| Compound | Space group | Case | Method | Specific surface energy [J m⁻²] |
|---|---|---|---|---|
| ScRuP | Pnma | (112) face | r2SCAN | 1.74 |
| FeCo4Ga | C2/m | (310) surface | r2SCAN | 2.09 |